Calculated properties

r2SCAN on an unrelaxed geometry taken from a crystal run on gaseous Cr(C15H39N4Si3) (C15H39N4Si3 has SMILES C[Si](C)(C)[N-]CCN(CC[N-][Si](C)(C)C)CC[N-][Si](C)(C)C), from the crystal with space group P21/c, 4 formula units per primitive cell finished: energy of the S = 1/2 state relative to the S = 3/2 state = 56 kJ mol⁻¹, energy of the S = 5/2 state relative to the S = 3/2 state = 271 kJ mol⁻¹